DFT results

Ca2Ti2As2OCl2 in I4/mmm, no. 139, +0.75% biaxial strain in the (001) plane | DFT (r2SCAN) | electronic density of states near the Fermi level (within about 0.2 eV) 0.245 states/eV per atom | spin polarization near the Fermi level 56.59 % | largest atomic spin magnetic moment 0.638 μB
TaW3 in Immm, no. 71, +3% biaxial strain in the (100) plane, other dimensions held | LAK | electronic density of states near the Fermi level (within about 0.2 eV) 0.383 states/eV per atom | average Fermi velocity 6.763 10⁵ m/s
Hf2Ti2NbN5 in R-3m, no. 166, +2.4% biaxial strain in the (0001) plane | GAM | electronic density of states near the Fermi level (within about 0.2 eV) 0.395 states/eV per atom
CrFeH in Pmma, no. 51, +0.75% biaxial strain in the (100) plane | optB88-vdW | electronic density of states near the Fermi level (within about 0.2 eV) 0.823 states/eV per atom | strain energy Es 1.573 meV/atom | mean in-plane normal stress in the tension-positive convention 4.016 GPa
Ca2ScVO6 in P4/mmm | MS2 | electronic density of states near the Fermi level (within about 0.2 eV) 0.083 states/eV per atom
L12 AuCu3 in Pm-3m, +2.4% shear strain between [001] and [110] | vdW-DF3-opt2 | electronic density of states near the Fermi level (within about 0.2 eV) 0.295 states/eV per atom | average Fermi velocity 8.590 10⁵ m/s | strain energy Es 1.076 meV/atom | shearing stress (τ) 1.474 GPa
Nb2Co in I4/mcm, no. 140 | SG4 | electronic density of states near the Fermi level (within about 0.2 eV) 0.884 states/eV per atom
Au4In in Imma, no. 74 | r²SCAN-L | electronic density of states near the Fermi level (within about 0.2 eV) 0.310 states/eV per atom
InCu5 in P-3m1 | TM | electronic density of states near the Fermi level (within about 0.2 eV) 0.286 states/eV per atom
SrMg4Ge3 in P4/mmm, no. 123 | hybrid DFT (HSE06) | electronic density of states near the Fermi level (within about 0.2 eV) 0.080 states/eV per atom
SrMg6Al2 in P4/mmm, no. 123 | N12-SX (remark: doubtful) | electronic density of states near the Fermi level (within about 0.2 eV) 0.307 states/eV per atom
Ta5Pb in Cmmm, no. 65 | r²SCAN+SOC | electronic density of states near the Fermi level (within about 0.2 eV) 0.641 states/eV per atom
Ir2CuAl4 in R-3m, +1% biaxial strain in the (0001) plane | optB88-vdW | electronic density of states near the Fermi level (within about 0.2 eV) 0.249 states/eV per atom
Sc3S4 in C2/m, no. 12, -1.5% biaxial strain in the (010) plane | DFT (r2SCAN) | electronic density of states near the Fermi level (within about 0.2 eV) 0.290 states/eV per atom | strain energy Es 4.873 meV/atom | mean in-plane normal stress in the tension-positive convention -2.470 GPa
CdPtSn in F-43m, no. 216 | rVV10 | electronic density of states near the Fermi level (within about 0.2 eV) 0.456 states/eV per atom | average Fermi velocity 9.157 10⁵ m/s | Hill-averaged shear modulus GH 19.18 GPa | Young's modulus (Voigt–Reuss–Hill average) 53.40 GPa | C11 107.6 GPa | C12 69.66 GPa
Sr3SiO in Pm-3m, no. 221, on the lattice of Ca3SiO | DFT-PBEsol | electronic density of states near the Fermi level (within about 0.2 eV) 0.045 states/eV per atom